TS3 of the aqueous Si(OH)3-NHSiF3 + OH⁻ reaction (Si–N cleavage, cluster model of SiN_x) (3 further explicit waters, etchant at 1 mol/L, associative path; at this point: Si-N breaks) was studied in ωB97M-V/SMD//B3LYP-D4, where its Si–N(leaving group) Wiberg bond index equals 0.21, its intrinsic atomic orbital (IAO) charge on the Si center equals 1.90 e and its IAO partial charge of the leaving nitrogen atom equals -1.03 e. Within PBEsol on rescaled r2SCAN geometries, O trapped at a vacancy of Ni in Ni3Al in Pm-3m (O next to 4 Ni, including the vacancy's formation, O taken from H2O with release of H2, removed Ni referred to the pure element) (remark: not checked against measurements; run without spin, though r2SCAN would give the crystal moments) is found to have a solution energy E_sol excluding zero-point energy of 2.63 eV and a solution energy with zero-point vibrational energy (ZPVE) evaluated at the r2SCAN level of 2.40 eV. Within HSE06 on r2SCAN geometries, a Ga atom (bonded to 4 O; 3.97 Å from the defect) at interstitial H (charge -1; as H on metal; nearest metals Zn at 1.6 Å, Zn at 1.7 Å, Ga at 2.3 Å, Zn at 2.8 Å and In at 3.1 Å) in amorphous phase of In-Ga-Zn-O with 1:3:6 cation stoichiometry (remark: such values missed their lab check; a learned potential made the glass; usually not the lowest form at this charge) is found to have a ⁷¹Ga quadrupole coupling C_Q (eQV_zz/h) of -18.6 MHz. Within DD-RSH-CAM, Cu_Mo in 3R-MoS2 (remark: less sure for a partly filled d or f shell; a charge may not be stable; this method missed its lab check) is found to have a (-2/-3) triple acceptor level above the valence band of 1.36 eV and a (-2/-3) triple acceptor level below the conduction band of 0.02 eV. Within HSE06 (partly with r2SCAN force constants) + T-matrix and Boltzmann transport, As_B in c-BN (BTE-RTA, T = 300 K, q = +2, n_def = 1e20 cm⁻³, carrier-phonon scattering not included) (remark: the same calculation in r2SCAN missed its lab check on dopants that give free carriers; the defect's scattering is probably a little low; from a small supercell, whose images affect the defect strongly) is found to have an upper cutoff frequency for 50% of the cumulative phonon thermal conductivity of 11 THz and a phonon mean free path ℓ at which the normalised accumulated κ is 50% of 110 nm. the product complex of the gas-phase ligand exchange TaI5 + Al(CH3)3 → Ta(CH3)I4 + Al(CH3)2I (singlet) was studied in PBE0-D3(BJ)//ωB97X-D3(BJ) (remark: not checked against measurements), where its enthalpy change from the free reactants at 298 K equals -103.1 kJ mol⁻¹. Within r2SCAN+rVV10, the etch step (*O)2Si(OH)2 + HBr(g) → (*O)2SiBr(OH) + H2O(g) (HBr replacing OH) on OH-terminated α-quartz SiO2(0001) (9.7 geminal silanols/nm²) (surface unit cell of 1.44 nm²) is found to have a net Bader charge on the reacting Si atom at the saddle point of 3.21 e, a net Bader charge on the reacting O atom at the saddle point of -1.22 e, a net Bader charge on the reacting Br atom at the saddle point of -0.70 e and a net Bader charge on the reacting H atom at the saddle point of 0.59 e. the gas-phase protolysis SiH3N(CH3)2 + HCl → SiH3Cl + HN(CH3)2 was studied in PW6B95-D3(BJ)//ωB97X-D3(BJ), where its ΔH_rxn at 298 K equals -42.2 kJ mol⁻¹.